{"formula": "ordered In0.5Ga0.25Al0.25P", "sg": "Cm, No. 8", "case": "neutral P_Ga center (site 1 of 2), 32-atom cell, μ_i = μ_i(pure element)", "xc": "PBEsol", "remark": "doubtful", "formation enthalpy [eV]": 2.36}
{"formula": "Bi3SbSeTe5", "sg": "Pm", "xc": "PET-OMat-S+D3(BJ) (machine-learned potential)", "formation enthalpy [eV/atom]": -0.21}
{"formula": "ordered Al0.25In0.75Se", "sg": "P1, No. 1", "case": "2D slab, 4L", "xc": "PBE0@PBE", "remark": "doubtful", "ionization potential [eV]": 6.12}
{"formula": "ZrCuSiAs", "sg": "P4/nmm, No. 129", "case": "P_As center, 1 of 8 replaced", "xc": "r²SCAN", "cell parameter a [Å]": 3.643, "unit-cell edge length c [Å]": 9.683, "average bond length at the dopant site (8 nearest neighbors) [Å]": 2.576, "volume change per atom [%]": -0.740}
{"formula": "LaYSb2", "sg": "R-3m, No. 166", "xc": "MACE-MPA-0 (machine-learned potential)", "formation enthalpy [eV/atom]": -1.22}
{"formula": "NiSi (010)", "sg": "Pmmn, No. 59", "case": "16.4 Å thick", "xc": "LDA", "electronic density of states near the Fermi level (within about 0.2 eV) [states/eV per atom]": 0.303}
{"formula": "ordered Sn0.5GeSi1.5N4", "sg": "Pm, No. 6", "case": "neutral V_Ge center (site 2 of 2), 28-atom host supercell", "xc": "r²SCAN", "total spin magnetic moment of the cell [Bohr magnetons]": 4, "largest local spin magnetic moment μ_spin [Bohr magnetons]": 0.635}
{"formula": "NbVO5", "sg": "Cm", "case": "(010) surface, 9.2 Å film", "xc": "r²SCAN", "mean NN distance [Å]": 1.735, "film thickness measured between the outermost atomic centers [Å]": 8.479, "smallest interatomic separation [Å]": 1.582}
{"formula": "Cu2O", "sg": "Pn-3m, No. 224", "xc": "GW (G0W0 from LDA)", "calculated E_gap [eV]": 1.30, "measured": "band gap = 2.17 eV (300 K, direct)"}
{"formula": "HfSiO4 (010)", "sg": "Cmmm, No. 65", "case": "16.4 Å thick", "xc": "SevenNet-0 (machine-learned potential)", "γ_surf [J/m²]": 1.18}
{"formula": "ordered In0.5Ga0.5Sb", "sg": "P3m1, No. 156", "xc": "PET-MAD-S 1.6+D3(BJ) (machine-learned potential)", "C44 [GPa]": 20.54, "Voigt-Reuss-Hill Poisson ratio ν_VRH": 0.274, "H_V (empirical estimate) [GPa]": 3.709, "aggregate compressional wave velocity V_P [km/s]": 3.734, "polycrystalline shear wave velocity [km/s]": 2.085, "Debye temperature from elastic constants [K]": 218.9}
{"formula": "AuCu3-type YIn3 (111)", "case": "7.9 Å thick", "xc": "r²SCAN", "mean NN distance [Å]": 3.191, "film thickness measured between the outermost atomic centers [Å]": 5.606, "smallest interatomic separation [Å]": 3.179}
{"formula": "LuTlAsCl", "sg": "R3m, No. 160", "xc": "PBEsol+D3(BJ)", "hole eff. mass (directional harmonic avg.) [mₑ]": 1.022}
{"formula": "Pt2PdNiSi4", "sg": "Pm, No. 6", "case": "Fe_Ni center, 1 of 4 replaced", "xc": "PBE", "electronic density of states near the Fermi level (within about 0.4 eV) [states/eV per atom]": 0.285}
{"formula": "21R-SiC", "case": "Ga_Si center (site 1 of 7), 14.3% Ga-doped", "xc": "PBEsol", "remark": "doubtful", "total spin magnetic moment of the cell [Bohr magnetons]": 0.133, "largest local spin magnetic moment μ_spin [Bohr magnetons]": 0.054}
{"formula": "TiHfCN", "sg": "P4/mmm", "xc": "LDA", "remark": "doubtful: it includes the strain energy of another functional's geometry", "formation enthalpy [eV/atom]": -1.68}
{"formula": "ScNbC2 (11-20)", "sg": "R-3m, No. 166", "case": "9.5 Å thick", "xc": "PBEsol", "workfunction [eV]": 3.52}
{"formula": "NiCu6 (100)", "sg": "C2/m, No. 12", "case": "8.3 Å thick", "xc": "r²SCAN", "workfunction [eV]": 4.58}
{"formula": "2H-WSSe", "sg": "P63mc, No. 186", "case": "2D slab, number of layers: 1", "xc": "HSE06", "remark": "doubtful", "ionization potential [eV]": 5.48}
{"formula": "TaWN2 (11-20)", "sg": "P-6m2, No. 187", "case": "8.7 Å thick", "xc": "PBEsol", "electronic density of states near the Fermi level (within about 0.2 eV) [states/eV per atom]": 0.353}
{"formula": "AlBN2", "case": "thin (11-20)-oriented layer, slab thickness of about 7 Å, indexed in the ordered cell, Al atoms nearest the surface replaced with Sc", "xc": "PBE", "ionization potential [eV]": 3.25}
{"formula": "Al2GaP2As", "sg": "Imm2, No. 44", "xc": "PBEsol", "volume per atom [A^3/atom]": 21.1}
{"formula": "Pt2AuAg", "sg": "P2/m", "xc": "PBEsol", "electronic density of states near the Fermi level (within about 0.4 eV) [states/eV per atom]": 0.541}
{"formula": "GeSc2SeTe3", "sg": "Imm2, No. 44", "xc": "r²SCAN", "remark": "doubtful: it includes the strain energy of another functional's geometry", "formation enthalpy [eV/atom]": -1.02}